r²SCAN+rVV10 predicts that a shorted capacitor of wurtzite Al0.86Sc0.14N (0001) between Cu(111) electrodes (8 cation planes thick, ordered alloy with zigzag chains of the rarer cation, fcc Cu strained to fit the film, abrupt single-domain model, at the interface that the polarization points toward) (remark: not checked against measurements) has a distance from the film's outermost cations to the electrode's first plane of 2.39 Å, a buckling of the electrode's first plane of 0.46 Å, a Bader charge of the nearer half of the electrode of -5.03 e/nm², a mean Bader charge of the film's outermost N of -2.32 e and a greatest height of the film's N beyond its outermost cations of -0.53 Å.
r²SCAN-D4//ωB97X-D3(BJ) gives the gas-phase dissociative ionization e⁻ + tBuNHNH2 → NHtBu + NH2⁺ + 2 e⁻ (parent molecule: tert-butylhydrazine) a thermochemical threshold energy at 0 K of 13.46 eV.
r²SCAN+rVV10 predicts that perovskite-type BaZrO$_{3}$ (coherently strained (111) film, biaxial ε$_{∥}$ = 0%, C2/m symmetry, referred to pseudocubic axes with c ≥ b ≥ a) (remark: not checked against measurements; its symmetry isn't settled) has a lattice constant a of 4.193 Å, a lattice constant b of 4.193 Å, a lattice constant c of 4.196 Å, a volume per formula unit of 73.77 Å³ and a mean bond angle at the anions that join octahedra of 176.2 degrees.
HSE06 predicts that F on O's site next to interstitial H in rhombohedral LaAlO3 (R-3c) (in its lowest form at each charge) (remark: rough, as the host's stress is far from linear; not checked against measurements) has a change in formation energy at a hydrostatic volume change of -1.5% (charge 0) of 166 meV, a change in formation energy at a hydrostatic volume change of +1.5% (charge 0) of -170 meV, a change in formation energy at +2% biaxial strain in the (001) plane (charge 0) of -474 meV and a change in formation energy at -1% strain under uniaxial stress along [100] in the most favourable orientation (charge 0) of -36 meV.
binary-encounter-Bethe (BEB) theory on Hartree-Fock orbitals with an ωB97M-V threshold gives gaseous ZrCl4(PH3) (name: tetrachloro(phosphine)zirconium) (remark: not checked against measurements; Hartree-Fock's electronic state may differ from DFT's) a total electron-impact ionization cross section at 12 eV of 0.211 Å², a total electron-impact ionization cross section at 15 eV of 2.07 Å², a total electron-impact ionization cross section at 20 eV of 7.23 Å², a total electron-impact ionization cross section at 30 eV of 13.8 Å², a total electron-impact ionization cross section at 50 eV of 19.0 Å² and a total electron-impact ionization cross section at 70 eV of 19.9 Å².
RPBE predicts that a 3-atom W cluster on Ti(0001) (lowest form found, unreacted with the surface) (remark: the same calculation in r2SCAN+rVV10 missed its lab check; rests on an intact structure that is metastable against reacting with the surface; the slab's magnetism may be an artefact) has a binding energy per atom against isolated adatoms (positive if bound) of 0.77 eV, an energy to detach one atom as an isolated adatom of 1.41 eV, an energy per atom relative to the bulk metal of 1.48 eV and a binding energy per atom against free atoms (positive if bound) of 6.17 eV.
PBE0-D3(BJ)//ωB97X-D3(BJ) predicts that gaseous SrCl (name: strontium monochloride) (remark: not checked against measurements) has a vertical ionization energy of 5.65 eV, an adiabatic ionization energy of 5.59 eV, a vertical electron affinity of 1.05 eV, an adiabatic electron affinity of 1.09 eV and an anion vertical detachment energy of 1.12 eV.
r²SCAN+rVV10 predicts that substitutional Ir on the W site in freestanding 2H-WS$_{2}$ monolayer (remark: a lower bound, as the guest's own compounds aren't counted; not checked against measurements) has a formation energy when neutral (W-rich, with Ir from fcc Ir) of 4.21 eV and a formation energy when neutral (S-rich, with Ir from fcc Ir) of 1.66 eV.
LDA predicts that zinc- and silicon-codoped wurtzite GaN, with 25% and 25% of cation sites occupied, respectively (fully relaxed, single Ga$_{24}$Zn$_{12}$Si$_{12}$N$_{48}$ SQS) (remark: the same calculation in r2SCAN+rVV10 missed its lab check) has an optical permittivity perpendicular to c of 5.57 and an optical permittivity along c of 5.75.
optB88-vdW//rev-vdW-DF2 predicts that the reaction CH$_{3}$OH* + Cl* → CH$_{3}$O* + HCl* on Ir(111) precovered with 7.8 Cl per nm² (lateral cell area: 1.03 nm²) (remark: the same calculation in rev-vdW-DF2 missed its lab check on clean surfaces' barriers; the barrier may be too high, as the path starts above the reactants' lowest state; the layer rearranges into a higher form than its reference, and a lower one may exist; the search may have missed a lower arrangement of the layer; it binds differently on the clean surface) has an energy of the transition state less that on the clean surface, both relative to the gas of 0.83 eV.
RPBE//r²SCAN+rVV10 predicts that the removal of one surface atom as GeF4(g) on Ge(100)-p(2×2) + 6.3 F/nm², adsorbed on the bare buckled-dimer surface (A = 1.28 nm² per surface cell) (remark: not checked against measurements; an upper bound) has a removal energy (at the easiest site found, with any ligands taken from the surface) of 2.51 eV.
r²SCAN-D4//ωB97X-D3(BJ) predicts that the gas-phase dissociative electron attachment e⁻ + Zr(NH2)4 → Zr(NH2)3⁻ + NH2 (remark: not checked against measurements) has a thermochemical threshold energy at 0 K of 4.03 eV.
harmonic transition-state theory on optB88-vdW//rev-vdW-DF2 predicts that the reaction CH3C(CH)O* → CH3C(C)O* + H* on Co(0001) (remark: the same calculation in rev-vdW-DF2 missed its lab check on barriers) has a log10 of the forward rate constant in s⁻¹ (200 °C) of 7.6, a log10 of the forward rate constant in s⁻¹ (300 °C) of 8.7, a log10 of the forward rate constant in s⁻¹ (400 °C) of 9.5 and a log10 of the backward rate constant in s⁻¹ (300 °C, per site at unit coverages) of 8.9.
HSE06 on r²SCAN geometries predicts that an In atom (neighbours O at 2.02, 2.09, 2.10, 2.19 and 2.29 Å; nearest metal In at 3.22 Å; 2.44 Å from the defect) at an O vacancy (charge +2; the missing O was bonded to 1 In and 2 Ga; nearest metals Ga at 2.1 Å, In at 2.4 Å, Ga at 2.6 Å, In at 3.3 Å and In at 3.3 Å) in non-crystalline In-Ga oxide of metal composition In:Ga = 2:1 (remark: such values missed their lab check, which had only other elements; a learned potential made the glass) has a quadrupole coupling C_Q of ¹¹⁵In of -330 MHz and a field-gradient asymmetry η of 0.51.
BEEF-vdW on rescaled rev-vdW-DF2 geometries gives the CoSi(100) slab with one Pt atom substituted at the Co site 0.1 Å below its Co/Si-terminated surface (remark: the same calculation in rev-vdW-DF2 missed its lab check on pure metals; the clean slab may be magnetic) a substitution energy (Pt taken from solid Pt, Co returned to ferromagnetic solid Co) of -0.70 eV.
r²SCAN+rVV10//rev-vdW-DF2 gives the reaction Mo(CH2CHCH2)Cp(CO)2* + O* → Mo(CH2CHCH)Cp(CO)2* + OH* on Mo(110) (remark: this method puts whole depositions too far uphill) a reaction energy (each species adsorbed separately) of 0.00 eV.
r²SCAN+rVV10 predicts that an unsupported GaN(100) film (NaCl structure, Fm-3m, 6 cation layers) (unpassivated) (remark: not checked against measurements) has a mean cation Bader charge in cation layer 1 (counted from the surface, mean of both faces) of 1.67 e, a mean cation Bader charge in cation layer 2 (counted from the surface, mean of both faces) of 1.71 e and a mean cation Bader charge in cation layer 3 (counted from the surface, mean of both faces) of 1.74 e.
PBE0-D3(BJ)//ωB97X-D3(BJ) predicts that the gas-phase protolysis RuCp2 + CH3OH → Ru(CH3O)Cp + CpH (remark: the same calculation in ωB97M-V missed its lab check on transition metals' reaction enthalpies) has a reaction enthalpy at 298 K of 256.8 kJ/mol.
r2SCAN predicts that an N vacancy with added O near the interface of SiO2 on the polar faces of GaN (1.3 Å from the SiO$_{2}$/Ga-face GaN(0001) interface (interface 1), on the GaN side) (remark: one site in one model; shallow levels aren't counted; a charge that is stable in HSE06 wasn't tried in r2SCAN) has a stable charge across the gap of GaN of 1 e.
scalar-relativistic r²SCAN gives the neon–scandium neutral-atom pair in isolation (lowest-energy electronic solution found) a highest occupied orbital energy (0.125 Å apart) of -3.23 eV, a highest occupied orbital energy (0.15 Å apart) of -3.02 eV, a highest occupied orbital energy (0.2 Å apart) of -2.77 eV, a highest occupied orbital energy (0.25 Å apart) of -2.73 eV, a highest occupied orbital energy (0.3 Å apart) of -3.58 eV and a highest occupied orbital energy (0.35 Å apart) of -4.10 eV.
r²SCAN ΔSCF on r²SCAN+rVV10 geometries gives an O atom (in C5HF6O2, which has no bond to the surface; bonded to C; accepting an H bond from N; one of 2 alike) of reacted hexafluoroacetylacetone (enol) (split into C5HF6O2 (with no bond to the surface) and H (on N)) on amorphous Si$_{3}$N$_{4}$ (NH$_{2}$: 4.3 nm⁻², NH: 4.3 nm⁻²) (areal coverage of 0.86 per square nanometer) (remark: its lab check passed, but had no case like this; one small patch, and a learned potential made the glass; the surface is metastable, as it has a lower form; other products may be lower) a core-level O 1s binding energy (from the vacuum level of the adsorbate-free surface, calibrated to one measured line) of 535.23 eV.
r²SCAN+rVV10 gives one Kr atom in non-crystalline SiOCN with 11 atom % H (represented by Si$_{40}$O$_{40}$N$_{18}$C$_{10}$H$_{14}$) (most favorable site in one cell, center to nearest glass atom 2.87 Å before insertion, shortest contact after insertion 2.81 Å for Kr–H, no thermal motion) (remark: the glass is a bond-switching model) a Bader charge of Kr of 0.00 e, a largest displacement of an atom of the glass of 0.20 Å and a strain energy of the glass of 0.00 eV.
LAK on r²SCAN geometries predicts that a Zn atom (bonded to 3 O and 1 H; to 4 O without the defect; 1.96 Å from the defect) at an O vacancy holding one H (charge +1; as H on metal; the missing O was bonded to 1 In, 1 Ga and 2 Zn; nearest metals Ga at 1.7 Å, Zn at 2.1 Å, In at 2.5 Å, Zn at 2.8 Å and Zn at 3.5 Å) in amorphous 4:2:3 indium-gallium-zinc oxide (remark: such values missed their lab check; a learned potential made the glass) has a quadrupole coupling C_Q of ⁶⁷Zn of -41.3 MHz.
ωB97M-V/C-PCM//B3LYP-D4 gives water attack on a SiF$_{3}$-CH(SiH$_{3}$)$_{2}$ cluster representing SiC or SiCO with Si–C bond rupture in aqueous medium (neat H₂O, associative path, 3 added explicit H₂O) (remark: this method missed its lab check) a Gibbs energy barrier at 25 °C (largest rise from the reactants or any minimum reached first) of 154.0 kJ/mol and a log10 of the Eyring rate per bond in s⁻¹ (25 °C, in pure water) of -14.2.